crystal, space group, case, theory, remark, mean electron effective mass [m_e]
germanium diiodide (GeI2), P6_3mc, -, LDA, -, 0.26
TiLi2Cs2Te4, P2, -, r2SCAN, -, 1.76
HfTeSe4, P2/m, "two-dimensional (2D) nanosheet, 3-layer slab", vdW-DF2, -, 0.16
WCa2O5, C2, -, BLYP, -, 3.34
In3Rh3Nb3Li2Na, Imm2, -, TM, doubtful, 0.28
K2NaLiAg4I8, P222, -, PBEsol, -, 0.49
CdZnCu4Si2S4Se4, P1, -, mBJ, -, 0.25
Ga2InTeSSe, Cm, -, r²SCAN+D3(BJ), -, 0.26
PdCsBr3, C2/c, -, r2SCAN, -, 0.86
ScCuOS, P4/nmm, -, PBEsol, -, 0.41
K4CuAgSb2, C2/m, -, mBJ, -, 0.50
Pt2SnO6, C2/m, "two-dimensional (2D) nanosheet, thickness 1 layer", rVV10, doubtful, 1.44
Ag2MgSiTe4, I-42m, -, r2SCAN, -, 0.15
CaSrSeS3, Aem2, -, PBEsol, -, 0.44
Hf2SnN4, Cmcm, -, mBJ, doubtful, 0.84
stannite copper cadmium germanium sulfide, -, -, SCAN+rVV10, -, 0.12
Ag2LiPSe4, I-42m, -, PBEsol, -, 0.15
PbSnSSe, R3m, -, r2SCAN, -, 0.24
HfZrS2Se2, C2/m, "sheet, 2 layers", r²SCAN+D3(BJ), doubtful: the result may have an error that comes from the set-up or the analysis, 0.47
BiTe2, C2/m, "two-dimensional (2D) nanosheet, 2-layer slab", HSE06+D3(BJ), -, 0.33
VSr3PO8, R3m, -, LAK, doubtful, 5.95
GeGa2Te4, I-4, -, HSE06, -, 0.44
Ga3InP2Sb2, C2, -, r2SCAN, -, 0.06
Al2ZnSeTe3, P1, -, vdW-DF2, -, 0.15
ZnMgSiO4, P2/m, -, PBEsol, -, 0.34
SrZrSb2O8, Cmmm, -, PBEsol, -, 0.33
Ti4CaSrBa2O12, I4mm, -, vdW-DF-cx, doubtful, 0.58
SnAg2CaS4, I-42m, -, PBEsol, -, 0.20
Sn3ZrS7Se, Pm, "two-dimensional (2D) nanosheet, 2-layer slab", HSE06+D3, -, 0.34
chromium disulfide (CrS2), R3m, "two-dimensional (2D) nanosheet, 4-layer slab", LDA, -, 0.87
ZnMgCd2O4, P1, -, PBEsol, -, 0.12
Ni3Cs2Te4, Fmmm, -, WC, doubtful: the gap is so narrow that the bands may be inverted, 0.83